With r2SCAN+rVV10, we obtain for ordered Cd0.5Zn0.5S (I-42d) a density of 4.57 g/cm³, an energy above competing phases of 6 meV/atom and a cohesive energy of 3.15 eV/atom.
Calculations on MgV4O5 (C2/m) with r2SCAN+U yield a density of 5.14 g/cm³ and an energy above competing phases of 13 meV/atom.
With r2SCAN+rVV10, we obtain for K2NiP2 (Cmcm) a density of 2.77 g/cm³, an energy above competing phases of -31 meV/atom and a cohesive energy of 3.35 eV/atom.
With DFT (r2SCAN), we obtain for KSrCeBiO6 (F-43m) a density of 6.04 g/cm³, an energy above competing phases of 44 meV/atom and a cohesive energy of 4.95 eV/atom.
With r2SCAN+rVV10, we obtain for RbAuO (I4/mmm) a density of 7.08 g/cm³, an energy above competing phases of -35 meV/atom and a cohesive energy of 3.43 eV/atom.
Calculations on SbSI (Pmmn) with r2SCAN+D4 yield a density of 4.63 g/cm³. As measured, SbSI (phase not stated) has a density of 5250 kg/m³ (273 K).
Calculations on ScVO(BO3) (Pnma) with DFT (r2SCAN) yield a density of 3.89 g/cm³, an energy above competing phases of 55 meV/atom and a cohesive energy of 6.71 eV/atom.
Calculations on Gd2NH3 (P-3m1) with DFT (r2SCAN) yield a density of 8.41 g/cm³, an energy above competing phases of -8 meV/atom, a cohesive energy of 4.36 eV/atom and a states at Fermi level of 0.02 per eV per atom.
Calculations on CsLi4Cl5 (Cmcm) with DFT (PBE) yield a density of 2.35 g/cm³, an energy above competing phases of 27 meV/atom and a cohesive energy of 3.31 eV/atom.
With DFT (r2SCAN), we obtain for CaMg2SbAs (P3m1) a density of 3.67 g/cm³, an energy above competing phases of 24 meV/atom and a cohesive energy of 3.17 eV/atom.
Calculations on LuReB4 (Cmmm) with DFT (r2SCAN) yield a density of 11.18 g/cm³, an energy above competing phases of 37 meV/atom, a cohesive energy of 6.74 eV/atom and a states at Fermi level of 0.30 per eV per atom.
Calculations on MnHfBr6 (P-31c) with r2SCAN+U+rVV10 yield a density of 4.97 g/cm³ and an energy above competing phases of -12 meV/atom.
Calculations on BaTiO3 (P63mc) with DFT (r2SCAN) yield a density of 5.82 g/cm³, an energy above competing phases of 7 meV/atom and a cohesive energy of 6.45 eV/atom. Experimentally, BaTiO3 (phase not stated) has a density of 6.02 g/cm³ (with 0.45 wt% Fe2O3).
Calculations on Mn2CoSb (F-43m) with DFT (PBE) yield a density of 9.00 g/cm³, an energy above competing phases of 156 meV/atom, a cohesive energy of 3.80 eV/atom and a states at Fermi level of 0.74 per eV per atom.
With r2SCAN+U, we obtain for Ni2OF3 (Amm2) a density of 4.79 g/cm³.
With DFT (PBE), we obtain for Na2MnTeO6 (P21/c) a density of 4.99 g/cm³, an energy above competing phases of 154 meV/atom and a cohesive energy of 4.11 eV/atom.